Q: What does ωB97X-D3(BJ) give for gaseous Cr(C6H6)(CO)2⁻ (doublet, anion of: (benzene)dicarbonylchromium)?
A: The shortest Cr-C distance (center to ligand) is 1.833 Å, the longest Cr-C distance (center to ligand) is 2.166 Å, the C-Cr-C angle is 85 degrees and the C-Cr-C6H6 angle is 135 degrees.